{"formula": "CrRu3 (0001)", "sg": "P6_3/mmc", "case": "6.3 Å film", "xc": "r2SCAN", "remark": "doubtful", "net magnetic moment [μB per atom]": 0.32}
{"formula": "CuOSeY", "sg": "P4/nmm", "xc": "HSE06", "calculated widest gap near the Fermi level [eV]": 2.445, "calculated gap between filled and empty levels [eV]": 2.445, "lab value": "optical gap 2.58 eV (tetragonal, powder, direct, diffuse reflection)"}
{"formula": "Cu2ZnGeTeSe3", "sg": "Cm", "xc": "AM05", "remark": "doubtful: it includes the strain energy of another functional's geometry", "formation energy [eV per atom]": -0.18}
{"formula": "Cd4HgSeTe4 (010)", "sg": "Cm", "case": "4.5 Å film", "xc": "r2SCAN", "surface energy [J/m²]": 0.21}
{"formula": "BaMgS2O8", "sg": "R-3", "xc": "PBEsol", "shear modulus (Hill average) [GPa]": 35.68, "Young's modulus (Hill average) [GPa]": 88.34, "elastic constant C11 [GPa]": 119.5, "elastic constant C12 [GPa]": 31.01, "elastic constant C13 [GPa]": 38.42, "elastic constant C33 [GPa]": 66.80}
{"formula": "Ca2SnTe3", "sg": "P-3m1", "case": "(11-20) surface, 11.1 Å film", "xc": "PBEsol", "electron affinity [eV]": 3.31}
{"formula": "Ti3Al", "sg": "P63/mmc", "xc": "HISS", "calculated band gap [eV]": 0.00, "lab value": "band gap 0 eV (metallic, no gap)"}
{"formula": "ZrTaC2", "sg": "P4/nmm", "case": "(100) surface, 4.8 Å film", "xc": "MS1", "density of states within about 0.2 eV of the Fermi level [states/eV per atom]": 0.403}
{"formula": "CuMn2Rh9", "sg": "P4/mmm", "xc": "r2SCAN", "density of states within about 0.4 eV of the Fermi level [states/eV per atom]": 1.239, "spin polarisation near the Fermi level [%]": 33.20, "largest spin moment on one atom [μB]": 3.812}
{"formula": "PdTa2V6", "sg": "Immm", "xc": "PET-OMat-S (machine-learned potential)", "bulk modulus [GPa]": 178}
{"formula": "CrB-type GeY", "xc": "PBEsol+D3(BJ)", "volume [Å³ per atom]": 21.3}
{"formula": "C3Ta2Ti", "sg": "Pmmm", "case": "nitrogen at the carbon position (site 2 of 4), 16.7% N", "xc": "PBEsol", "density of states within about 0.4 eV of the Fermi level [states/eV per atom]": 0.329}
{"formula": "Bi2Se2Te", "sg": "R3m", "case": "2D slab, 1 layer", "xc": "r2SCAN+D4", "remark": "doubtful", "electron affinity [eV]": 4.42}
{"formula": "CoPt3", "sg": "Pm-3m", "case": "(111) surface, 6.6 Å film", "xc": "PBEsol", "net magnetic moment [μB per atom]": 0.77}
{"formula": "Ag2SnTe3 (110)", "sg": "Cmc2_1", "case": "13.5 Å film", "xc": "r2SCAN", "ionization potential [eV]": 5.13}
{"formula": "Mg3Mo4O16Zn", "sg": "C2", "xc": "PBEsol", "mean electron effective mass [electron masses]": 1.61}